Compound  Space group  Method  Calculated largest spacing between adjacent energy levels near the Fermi level [eV]  Calculated E_gap (HOMO-LUMO) [eV]
Al3GaSc4N8  Pm, No. 6  r2SCAN  1.088  1.088